DFT results

We ran RPBE on Rh_6 cluster on TiN(111) with NH at 100% of the next-layer N sites (adsorption only, no surface reaction) (remark: the same calculation in r2SCAN+rVV10 missed its lab check; a lower flat form between the capping groups may have been missed; rests on an intact structure that is metastable against reacting with the surface; an idealized termination) and found that its energy of the heaped or upright form less the flat-lying form is -1.68 eV. We ran r2SCAN+rVV10 on a 6-atom Ti cluster on Ru(0001) (unreacted with the surface) (remark: this method missed its lab check; a larger cell may hold a lower, longer shape; the program warned about an electronic state) and found that its energy of the heaped or upright form less the flat-lying form is 2.70 eV. We ran r2SCAN+rVV10 on cluster of 5 Au atoms on Ir(111) (adsorption only, no surface reaction) (remark: this method missed its lab check) and found that its energy of the heaped or upright form less the flat-lying form is 0.33 eV. When 4-atom Ru cluster supported on α-cristobalite SiO2(101) with a single-silanol density of 4.9 nm⁻² (adsorption only, no surface reaction) is calculated with rev-vdW-DF2 (remark: the same calculation in r2SCAN+rVV10 missed its lab check; rests on an intact structure that is metastable against reacting with the surface; the flat form isn't level), the energy of the heaped or upright form less the flat-lying form is -0.44 eV. When Ru4 cluster adsorbed on monolayer MoS2 (adsorption only, no surface reaction) is calculated with rev-vdW-DF2 (remark: the same calculation in r2SCAN+rVV10 missed its lab check), the energy of the heaped or upright form less the flat-lying form is -0.98 eV. We ran PBEsol on Ti5 cluster adsorbed on monolayer WSe2 (adsorption only, no surface reaction) (remark: the same calculation in r2SCAN+rVV10 missed its lab check; rests on an intact structure that is metastable against reacting with the surface) and found that its energy of the heaped or upright form less the flat-lying form is -0.56 eV. When In3 cluster adsorbed on graphene (adsorption only, no surface reaction) is calculated with rev-vdW-DF2 (remark: the same calculation in r2SCAN+rVV10 missed its lab check), the energy of the heaped or upright form less the flat-lying form is 0.16 eV. When 4-atom Mo cluster on the clean buckled-dimer Si(100)-p(2×2) surface (adsorption only, no surface reaction) is calculated with r2SCAN+rVV10 (remark: this method missed its lab check; an atom lies within the surface; a much lower form may have been missed; rests on an intact structure that is metastable against reacting with the surface; the flat form isn't level), the energy of the heaped or upright form less the flat-lying form is -1.01 eV. When a 4-atom Cu cluster on hydroxylated monoclinic HfO2(-111), with 2.3 terminal OH and 2.3 bridging OH per nm² (adsorption only, no surface reaction) is calculated with r2SCAN+rVV10 (remark: this method missed its lab check), the energy of the heaped or upright form less the flat-lying form is 1.00 eV. When a 1T-PtSe2-monolayer-supported Ir6 cluster (adsorption only, no surface reaction) is calculated with HSE06+D3(BJ)//r2SCAN+rVV10 (remark: the same calculation in r2SCAN+rVV10 missed its lab check; rests on an intact structure that is metastable against reacting with the surface; the program warned about an electronic state), the energy of the heaped or upright form less the flat-lying form is -1.04 eV. When cluster of 6 Au atoms on Ta(110) (adsorption only, no surface reaction) is calculated with r2SCAN+rVV10 (remark: this method missed its lab check), the energy of the heaped or upright form less the flat-lying form is 1.70 eV. When Ag5 cluster adsorbed on the bare theta-TaN(0001) surface with Ta termination (adsorption only, no surface reaction) is calculated with PBEsol (remark: the same calculation in r2SCAN+rVV10 missed its lab check), the energy of the heaped or upright form less the flat-lying form is 1.12 eV.